DFT results

[r2SCAN+rVV10] 1T-tantalum(IV) selenide: ρ = 8.48 g/cm^3, cohesion energy = 5.49 eV atom⁻¹, N(EF) = 0.53 per eV per atom [measured: density = 8.569 g/cm³ (1T)]